formula  symmetry  case  method  result
BaB2Se6  Cmce  -  DD-RSH-CAM with spin-orbit coupling  calculated band gap 3.20 eV
TaIr₅P  P4/mmm, #123  -  r²SCAN  magnetic moment 0.00 μ_B/atom
KNi2TeSe  I4mm  double counting: fixed, kelvin: 600  PBEsol+DMFT at 600 K with a fixed double counting  percentage of magnetic-ion-derived states at the poorer edge of the DMFT gap Eg, reported as 0 if Eg is zero or set by a wide band 0.0 %
La2Ti3O9  I4mm  -  r2SCAN+U  volume 13.3 Å³/atom
KLiCd₂Bi₂  Amm2, #38  -  r²SCAN  volume 31.6 Å³/atom
BiPdO₂I  Cmcm, #63  -  HSE  calculated band gap 1.84 eV
Cs6RbSbTe  P-6  -  GGA-PBE  calculated band gap 0.15 eV
Lu₃Mg₂ZnGa₃  Amm2, #38  -  r²SCAN  mass per unit volume 7.74 g/cm3; formation energy with respect to competing phases 4 meV atom⁻¹; cohesive energy of the solid 3.48 eV/atom; D(EF) 0.12 per eV per atom
Gd₂CuMnO₆  P2₁/c, #14  -  r²SCAN  mass per unit volume 7.88 g/cm3; formation energy with respect to competing phases -14 meV atom⁻¹; cohesive energy of the solid 5.90 eV/atom
LuPaPt₂  Pmmn, #59  -  r²SCAN  mass per unit volume 15.26 g/cm3; cohesive energy of the solid 6.74 eV/atom; D(EF) 0.976 per eV per atom
K₆VBiTe₃  P6₃mc, #186  -  r²SCAN  mass per unit volume 3.26 g/cm3; formation energy with respect to competing phases 75 meV atom⁻¹; cohesive energy of the solid 2.64 eV/atom
Zn₂GaB₃S₈  P4̄, #81  -  HSE  calculated minimum direct energy gap 3.83 eV